Relaxed structures from a DFT study of CdS (F-43m); in shear on (111) along [1-10]

They can include metastable forms, forms that only their symmetry keeps from distorting, and reference structures, such as a clean host or a free molecule. Many lattices were held, and may come from another functional.

The crystal (1 Cd and 1 S atoms), relaxed in r2SCAN with its shear strain held at 1.4% and its other strains free:
2
Lattice="-2.0361 -1.2009 3.3919 2.1176 -1.2009 3.3919 0.0609 2.3972 3.3919" pbc="T T T"
S 0.038 -0.001 2.544
Cd 2.115 -1.201 3.392

The crystal (1 Cd and 1 S atoms), relaxed in r2SCAN with its shear strain held at 3.5% and its other strains free:
2
Lattice="-1.9726 -1.2074 3.3915 2.1778 -1.2074 3.3915 0.151 2.3923 3.3915" pbc="T T T"
S 0.095 -0.005 2.543
Cd 2.172 -1.208 3.392

The crystal (1 Cd and 1 S atoms), relaxed in r2SCAN with its shear strain held at 7% and its other strains free:
2
Lattice="-1.8637 -1.2361 3.3899 2.2748 -1.2361 3.3899 0.3012 2.3694 3.3899" pbc="T T T"
S 0.19 -0.026 2.54
Cd 2.263 -1.236 3.392

The crystal (1 Cd and 1 S atoms), relaxed in r2SCAN with its shear strain held at 10.5% and its other strains free:
2
Lattice="-1.7541 -1.2819 3.3859 2.3652 -1.2819 3.3859 0.4575 2.3345 3.3859" pbc="T T T"
S 0.284 -0.057 2.535
Cd 2.348 -1.283 3.391

The crystal (1 Cd and 1 S atoms), relaxed in r2SCAN with its shear strain held at 14% and its other strains free:
2
Lattice="-1.6419 -1.3418 3.3796 2.4519 -1.3418 3.3796 0.6147 2.2881 3.3796" pbc="T T T"
S 0.377 -0.097 2.527
Cd 2.431 -1.344 3.388

The crystal (1 Cd and 1 S atoms), relaxed in r2SCAN with its shear strain held at 17.5% and its other strains free:
2
Lattice="-1.5286 -1.4122 3.3697 2.5369 -1.4122 3.3697 0.7726 2.2318 3.3697" pbc="T T T"
S 0.47 -0.146 2.515
Cd 2.512 -1.415 3.382

The crystal (1 Cd and 1 S atoms), relaxed in r2SCAN with its shear strain held at 21% and its other strains free:
2
Lattice="-1.414 -1.4904 3.3559 2.6202 -1.4904 3.3559 0.9309 2.1684 3.3559" pbc="T T T"
S 0.563 -0.2 2.5
Cd 2.591 -1.494 3.373

The crystal (1 Cd and 1 S atoms), relaxed in r2SCAN with its shear strain held at 24.5% and its other strains free:
2
Lattice="-1.2978 -1.5719 3.338 2.704 -1.5719 3.338 1.087 2.1009 3.338" pbc="T T T"
S 0.657 -0.256 2.481
Cd 2.671 -1.577 3.361

The crystal (1 Cd and 1 S atoms), relaxed in r2SCAN with its shear strain held at 28% and its other strains free:
2
Lattice="-1.1788 -1.6511 3.318 2.79 -1.6511 3.318 1.2383 2.0332 3.318" pbc="T T T"
S 0.751 -0.311 2.458
Cd 2.751 -1.657 3.348

The crystal (1 Cd and 1 S atoms), relaxed in r2SCAN with its shear strain held at 31.5% and its other strains free:
2
Lattice="-1.0527 -1.7223 3.2987 2.8814 -1.7223 3.2987 1.3769 1.9713 3.2987" pbc="T T T"
S 0.848 -0.361 2.433
Cd 2.835 -1.73 3.339

The crystal (1 Cd and 1 S atoms), relaxed in r2SCAN with its shear strain held at 38.5% and its other strains free:
2
Lattice="-0.7635 -1.8246 3.2698 3.0914 -1.8246 3.2698 1.5901 1.8771 3.2698" pbc="T T T"
S 1.061 -0.432 2.372
Cd 3.01 -1.836 3.35

The crystal (1 Cd and 1 S atoms), relaxed in r2SCAN with its shear strain held at 36.75% and its other strains free:
2
Lattice="-0.8425 -1.8066 3.2759 3.0343 -1.8066 3.2759 1.5482 1.8943 3.2759" pbc="T T T"
S 1.004 -0.42 2.39
Cd 2.965 -1.816 3.343

The crystal (1 Cd and 1 S atoms), relaxed in r2SCAN with its shear strain held at 35% and its other strains free:
2
Lattice="-0.9155 -1.7815 3.2831 2.9806 -1.7815 3.2831 1.4967 1.9176 3.2831" pbc="T T T"
S 0.951 -0.402 2.405
Cd 2.92 -1.791 3.34

The crystal (1 Cd and 1 S atoms), relaxed in PBEsol with its shear strain held at 1.4% and its other strains free:
2
Lattice="-2.0187 -1.1905 3.3631 2.0999 -1.1905 3.3631 0.06 2.3771 3.3631" pbc="T T T"
S 0.038 -0.001 2.522
Cd 2.098 -1.191 3.363

The crystal (1 Cd and 1 S atoms), relaxed in PBEsol with its shear strain held at 3.5% and its other strains free:
2
Lattice="-1.9557 -1.1962 3.3626 2.1599 -1.1962 3.3626 0.1489 2.3728 3.3626" pbc="T T T"
S 0.094 -0.005 2.522
Cd 2.154 -1.196 3.363

The crystal (1 Cd and 1 S atoms), relaxed in PBEsol with its shear strain held at 7% and its other strains free:
2
Lattice="-1.848 -1.2212 3.3608 2.2566 -1.2212 3.3608 0.2977 2.353 3.3608" pbc="T T T"
S 0.189 -0.022 2.518
Cd 2.244 -1.222 3.363

The crystal (1 Cd and 1 S atoms), relaxed in PBEsol with its shear strain held at 10.5% and its other strains free:
2
Lattice="-1.739 -1.2615 3.3569 2.3478 -1.2615 3.3569 0.4506 2.3226 3.3569" pbc="T T T"
S 0.282 -0.049 2.513
Cd 2.331 -1.263 3.361

The crystal (1 Cd and 1 S atoms), relaxed in PBEsol with its shear strain held at 14% and its other strains free:
2
Lattice="-1.6275 -1.3151 3.3505 2.4356 -1.3151 3.3505 0.6045 2.2816 3.3505" pbc="T T T"
S 0.375 -0.085 2.505
Cd 2.414 -1.318 3.358

The crystal (1 Cd and 1 S atoms), relaxed in PBEsol with its shear strain held at 17.5% and its other strains free:
2
Lattice="-1.5145 -1.3794 3.3413 2.5207 -1.3794 3.3413 0.7595 2.2308 3.3413" pbc="T T T"
S 0.468 -0.128 2.494
Cd 2.494 -1.383 3.353

The crystal (1 Cd and 1 S atoms), relaxed in PBEsol with its shear strain held at 21% and its other strains free:
2
Lattice="-1.4002 -1.4528 3.3282 2.6039 -1.4528 3.3282 0.9151 2.1722 3.3282" pbc="T T T"
S 0.56 -0.178 2.48
Cd 2.574 -1.458 3.344

The crystal (1 Cd and 1 S atoms), relaxed in PBEsol with its shear strain held at 24.5% and its other strains free:
2
Lattice="-1.2843 -1.5341 3.3118 2.6851 -1.5341 3.3118 1.0712 2.1061 3.3118" pbc="T T T"
S 0.652 -0.233 2.462
Cd 2.651 -1.541 3.334

The crystal (1 Cd and 1 S atoms), relaxed in PBEsol with its shear strain held at 28% and its other strains free:
2
Lattice="-1.1654 -1.609 3.2917 2.7701 -1.609 3.2917 1.2205 2.0435 3.2917" pbc="T T T"
S 0.746 -0.285 2.44
Cd 2.73 -1.618 3.321

The crystal (1 Cd and 1 S atoms), relaxed in PBEsol with its shear strain held at 35% and its other strains free:
2
Lattice="-0.904 -1.7436 3.255 2.9542 -1.7436 3.255 1.4813 1.9291 3.255" pbc="T T T"
S 0.943 -0.375 2.387
Cd 2.894 -1.758 3.31

The crystal (1 Cd and 1 S atoms), relaxed in PBEsol with its shear strain held at 38.5% and its other strains free:
2
Lattice="-0.7519 -1.7859 3.241 3.0606 -1.7859 3.241 1.576 1.8935 3.241" pbc="T T T"
S 1.052 -0.402 2.354
Cd 2.98 -1.804 3.318

The crystal (1 Cd and 1 S atoms), relaxed in PBEsol with its shear strain held at 31.5% and its other strains free:
2
Lattice="-1.0387 -1.6809 3.2731 2.8589 -1.6809 3.2731 1.3581 1.9828 3.2731" pbc="T T T"
S 0.843 -0.333 2.415
Cd 2.811 -1.692 3.313

The crystal (1 Cd and 1 S atoms), relaxed in RPBE with its shear strain held at 1.4% and its other strains free:
2
Lattice="-2.0818 -1.2278 3.4686 2.1659 -1.2278 3.4686 0.0615 2.4515 3.4686" pbc="T T T"
S 0.038 -0.001 2.601
Cd 2.164 -1.228 3.469

The crystal (1 Cd and 1 S atoms), relaxed in RPBE with its shear strain held at 3.5% and its other strains free:
2
Lattice="-2.0162 -1.2331 3.4685 2.2286 -1.2331 3.4685 0.1518 2.4476 3.4685" pbc="T T T"
S 0.097 -0.004 2.601
Cd 2.223 -1.233 3.469

The crystal (1 Cd and 1 S atoms), relaxed in RPBE with its shear strain held at 7% and its other strains free:
2
Lattice="-1.9047 -1.2557 3.4668 2.33 -1.2557 3.4668 0.3032 2.4294 3.4668" pbc="T T T"
S 0.193 -0.02 2.598
Cd 2.319 -1.256 3.468

The crystal (1 Cd and 1 S atoms), relaxed in RPBE with its shear strain held at 10.5% and its other strains free:
2
Lattice="-1.7905 -1.2917 3.4654 2.4258 -1.2917 3.4654 0.4573 2.4023 3.4654" pbc="T T T"
S 0.29 -0.044 2.595
Cd 2.409 -1.293 3.47

The crystal (1 Cd and 1 S atoms), relaxed in RPBE with its shear strain held at 14% and its other strains free:
2
Lattice="-1.6756 -1.3422 3.4601 2.5207 -1.3422 3.4601 0.6117 2.3613 3.4601" pbc="T T T"
S 0.385 -0.078 2.588
Cd 2.499 -1.344 3.467

The crystal (1 Cd and 1 S atoms), relaxed in RPBE with its shear strain held at 17.5% and its other strains free:
2
Lattice="-1.5582 -1.3984 3.453 2.6121 -1.3984 3.453 0.7672 2.3164 3.453" pbc="T T T"
S 0.481 -0.116 2.579
Cd 2.587 -1.403 3.464

The crystal (1 Cd and 1 S atoms), relaxed in RPBE with its shear strain held at 21% and its other strains free:
2
Lattice="-1.4385 -1.4678 3.4438 2.7013 -1.4678 3.4438 0.9224 2.2599 3.4438" pbc="T T T"
S 0.576 -0.163 2.568
Cd 2.672 -1.473 3.459

The crystal (1 Cd and 1 S atoms), relaxed in RPBE with its shear strain held at 24.5% and its other strains free:
2
Lattice="-1.3168 -1.536 3.4319 2.7902 -1.536 3.4319 1.076 2.2038 3.4319" pbc="T T T"
S 0.672 -0.209 2.554
Cd 2.756 -1.544 3.452

The crystal (1 Cd and 1 S atoms), relaxed in RPBE with its shear strain held at 28% and its other strains free:
2
Lattice="-1.1917 -1.6062 3.4178 2.8812 -1.6062 3.4178 1.2241 2.1449 3.4178" pbc="T T T"
S 0.768 -0.257 2.536
Cd 2.841 -1.616 3.446

The crystal (1 Cd and 1 S atoms), relaxed in RPBE with its shear strain held at 31.5% and its other strains free:
2
Lattice="-1.0622 -1.6766 3.4018 2.9738 -1.6766 3.4018 1.3663 2.0854 3.4018" pbc="T T T"
S 0.866 -0.304 2.515
Cd 2.927 -1.69 3.438

The crystal (1 Cd and 1 S atoms), relaxed in RPBE with its shear strain held at 38.5% and its other strains free:
2
Lattice="-0.779 -1.7867 3.373 3.175 -1.7867 3.373 1.6103 1.9934 3.373" pbc="T T T"
S 1.072 -0.374 2.465
Cd 3.104 -1.808 3.437

The crystal (1 Cd and 1 S atoms), relaxed in RPBE with its shear strain held at 42% and its other strains free:
2
Lattice="-0.6176 -1.8204 3.3568 3.2874 -1.8204 3.3568 1.7006 1.969 3.3568" pbc="T T T"
S 1.186 -0.39 2.43
Cd 3.194 -1.848 3.444

The crystal (1 Cd and 1 S atoms), relaxed in RPBE with its shear strain held at 35% and its other strains free:
2
Lattice="-0.9258 -1.7382 3.3871 3.0709 -1.7382 3.3871 1.497 2.0331 3.3871" pbc="T T T"
S 0.967 -0.344 2.492
Cd 3.015 -1.755 3.435
